Compound, Symmetry, Case, Theory, Remark, Result
tetragonal MoO6Sr2Zn, "I4/m, No. 87", point defect Li_Zn, r2SCAN with HSE06 band edges, -, unpaired electrons (charge +2) 1; unpaired electrons (charge +1) 0.00; unpaired electrons (charge -1) 0.00
Bi2CuSbO6, P21/c, Sb on Bi's site, r2SCAN with HSE06 band edges, -, unpaired electrons (charge +1) 1; unpaired electrons (charge 0) 0.00; unpaired electrons (charge -2) 0.00
BN, F-43m, C on N's site, r2SCAN with HSE06 band edges, further charges may be stable, unpaired electrons (charge 0) 1; unpaired electrons (charge -1) 0.00
monoclinic Al7N8Y, "Cm, No. 8", "point defect Vac_Al, crystallographic site 4b, atomic coordinates (0.35, 0.25, 0.18)", r2SCAN with HSE06 band edges, further charges may be stable, unpaired electrons (charge +1) 2; unpaired electrons (charge 0) 1; unpaired electrons (charge -1) 0.00; unpaired electrons (charge -2) 1; unpaired electrons (charge -3) 0.00
ZrOS, P213, interstitial O, r2SCAN with HSE06 band edges, -, unpaired electrons (charge +2) 0.00; unpaired electrons (charge +1) 1; unpaired electrons (charge 0) 0.00; unpaired electrons (charge -2) 0.00
monoclinic Cu2P7, "C2/m, No. 12", "point defect Se_P, Wyckoff position 8j (0.12, 0.34, 0.17)", r2SCAN with HSE06 band edges, -, unpaired electrons (charge +1) 0.00; unpaired electrons (charge 0) 1; unpaired electrons (charge -1) 0.00
monoclinic N2O6Pd, "P21/c, No. 14", point defect Vac_Pd, r2SCAN+rVV10 with HSE06 band edges, -, unpaired electrons (charge 0) 0.00; unpaired electrons (charge -1) 1; unpaired electrons (charge -2) 0.00
rhombohedral ordered PbZr0.5Ti0.5O3, "R3m, No. 160", point defect Fe_i, r2SCAN with HSE06 band edges, further charges may be stable, unpaired electrons (charge +4) 4; unpaired electrons (charge +3) 3
hexagonal AgBiCa, "P63mc, No. 186", point defect Vac_Bi, r2SCAN+rVV10 with HSE06 band edges, further charges may be stable, unpaired electrons (charge 0) 1
trigonal BaO6Ta2, "P-31m, No. 162", point defect K_Ba, r2SCAN with HSE06 band edges, -, unpaired electrons (charge +1) 0.00; unpaired electrons (charge 0) 1; unpaired electrons (charge -1) 0.00
tetragonal ordered MgTe0.25Se0.5S0.25, "P-4m2, No. 115", point defect F_Te, r2SCAN+rVV10 with HSE06 band edges, -, unpaired electrons (charge +1) 0.00; unpaired electrons (charge 0) 1; unpaired electrons (charge -1) 0.00
monoclinic AgInO8S2, "C2/m, No. 12", "point defect C_O, 4i site at (0.25, 0, 0.44)", r2SCAN with HSE06 band edges, -, unpaired electrons (charge +2) 0.00; unpaired electrons (charge +1) 1; unpaired electrons (charge 0) 0.00; unpaired electrons (charge -1) 1; unpaired electrons (charge -2) 0.00
Zn5SeS4, I-4m2, "Se on Zn's site, site 4e at 0 0 0.2", r2SCAN with HSE06 band edges, -, unpaired electrons (charge +2) 0.00; unpaired electrons (charge +1) 1; unpaired electrons (charge 0) 0.00; unpaired electrons (charge -1) 1; unpaired electrons (charge -2) 0.00
tetragonal Ga4GeSb2Te, "I-42m, No. 121", point defect N_Ge, r2SCAN+rVV10 with HSE06 band edges, -, unpaired electrons (charge +1) 0.00; unpaired electrons (charge 0) 1
CaMg3SiN4, I41/a, P on Si's site, r2SCAN with HSE06 band edges, -, unpaired electrons (charge +1) 0.00; unpaired electrons (charge 0) 1
α-O2Te, "P41212, No. 92", point defect Cu_i, r2SCAN with HSE06 band edges, -, unpaired electrons (charge +3) 0.00; unpaired electrons (charge +2) 1; unpaired electrons (charge +1) 0.00; unpaired electrons (charge -1) 0.00
tetragonal CrO4Sr, "I41/a, No. 88", point defect F_O, r2SCAN with HSE06 band edges, further charges may be stable, unpaired electrons (charge +1) 0.00; unpaired electrons (charge 0) 1
rhombohedral ordered Mg0.5Zn0.5O, "R-3m, No. 166", point defect Li_Mg, r2SCAN with HSE06 band edges, further charges may be stable, unpaired electrons (charge 0) 1; unpaired electrons (charge -1) 0.00
orthorhombic Na2PtSe2, "Cmc21, No. 36", point defect Pt_i, r2SCAN with HSE06 band edges, further charges may be stable, unpaired electrons (charge +2) 0.00; unpaired electrons (charge +1) 1; unpaired electrons (charge 0) 0.00
monoclinic CaHNaO4Si, "P21, No. 4", "point defect N_O, Wyck. 2a, frac. coords. 0.29 0.69 0.29", r2SCAN with HSE06 band edges, -, unpaired electrons (charge +2) 1; unpaired electrons (charge +1) 0.00; unpaired electrons (charge 0) 1; unpaired electrons (charge -1) 0.00
BiCu3S3, P212121, interstitial S, r2SCAN with HSE06 band edges, further charges may be stable, unpaired electrons (charge 0) 0.00; unpaired electrons (charge -1) 1; unpaired electrons (charge -2) 0.00
monoclinic GeO6Se2, "P21/c, No. 14", "point defect Vac_O, 4e (0.28, 0.16, 0.98)", r2SCAN with HSE06 band edges, -, unpaired electrons (charge +2) 0.00; unpaired electrons (charge +1) 1; unpaired electrons (charge 0) 0.00; unpaired electrons (charge -1) 1; unpaired electrons (charge -2) 0.00
2H-S2W, "P63/mmc, No. 194", point defect Re_W, r2SCAN+rVV10 with HSE06 band edges, -, unpaired electrons (charge +1) 0.00; unpaired electrons (charge 0) 1; unpaired electrons (charge -1) 0.00
rhombohedral CaMgSe2, "R-3m, No. 166", point defect N_Se, r2SCAN with HSE06 band edges, -, unpaired electrons (charge +2) 1; unpaired electrons (charge +1) 0.00; unpaired electrons (charge -1) 0.00
zinc-blende CdSe, F-43m, As on Se's site, r2SCAN+rVV10 with HSE06 band edges, -, unpaired electrons (charge +1) 2; unpaired electrons (charge 0) 1; unpaired electrons (charge -1) 0.00
α-BLi3O3, -, point defect O_i, r2SCAN with HSE06 band edges, further charges may be stable, unpaired electrons (charge +1) 1; unpaired electrons (charge 0) 0.00; unpaired electrons (charge -2) 0.00
tetragonal O2Zr, "P42/nmc, No. 137", point defect Pd_i, r2SCAN with HSE06 band edges, further charges may be stable, unpaired electrons (charge +4) 0.00; unpaired electrons (charge +2) 0.00; unpaired electrons (charge +1) 1; unpaired electrons (charge 0) 0.00
rhombohedral AlCdSbTe, "R3m, No. 160", point defect Vac_Al, r2SCAN+rVV10 with HSE06 band edges, further charges may be stable, unpaired electrons (charge +1) 0.00; unpaired electrons (charge -2) 1; unpaired electrons (charge -3) 0.00
Bi2Si3O9, P63/m, interstitial O, r2SCAN with HSE06 band edges, further charges may be stable, unpaired electrons (charge 0) 0.00; unpaired electrons (charge -1) 1; unpaired electrons (charge -2) 0.00
tetragonal Ag2AlBSe4, "I-4, No. 82", point defect Mg_Al, r2SCAN with HSE06 band edges, -, unpaired electrons (charge 0) 1; unpaired electrons (charge -1) 0.00
cubic O3Sc2, -, point defect Si_O, r2SCAN with HSE06 band edges, further charges may be stable, unpaired electrons (charge +4) 0.00; unpaired electrons (charge +3) 1; unpaired electrons (charge 0) 0.00; unpaired electrons (charge -1) 1; unpaired electrons (charge -2) 0.00
monoclinic O3RbTa, "C2/m, No. 12", "point defect Ba_Rb, 4i site at (0.34, 0, 0.26)", r2SCAN with HSE06 band edges, further charges may be stable, unpaired electrons (charge +1) 0.00; unpaired electrons (charge 0) 1